DFT results

orthorhombic BaSrHfZrO6 in Pmmm, +0.5% axial strain in the [001] direction | LDA | conduction-band effective mass: 0.47 m0
rhombohedral BaMgS2 in R-3m | GGA-PBE | conduction-band effective mass: 0.45 m0
BaPbSn2O6 in Amm2, +3% biaxial strain in the (001) plane | GGA-PBE (remark: doubtful: the gap is so narrow that the bands may be inverted) | conduction-band effective mass: 0.21 m0
trigonal LaBiAl2O6 in P-3m1, in the LaYAl2O6 lattice | revPBE | conduction-band effective mass: 0.48 m0
rhombohedral ordered Mg0.4Zn0.6O in R3m, at p = 2 GPa | GGA-PBE | conduction-band effective mass: 0.23 m0
SiCO4 in Cmmm | mBJ | conduction-band effective mass: 0.47 m0
elpasolite Cs2LiYCl6 in Fm-3m, +2% axial strain in the [110] direction | optB88-vdW | conduction-band effective mass: 1.49 m0
BiSbSe3, sheet | LDA | conduction-band effective mass: 0.11 m0
rhombohedral Sc2In2BN5 in R3m | GGA-PBEsol | conduction-band effective mass: 0.35 m0
Al3AsSb2 in Imm2 | GGA-PBE (remark: doubtful) | conduction-band effective mass: 0.10 m0
SrCaPb2O6 in I-42m, on the lattice of SrCaSn2O6 | optB88-vdW | conduction-band effective mass: 0.22 m0
trigonal Ba2OTe in P3m1 | GGA-PBE | conduction-band effective mass: 0.35 m0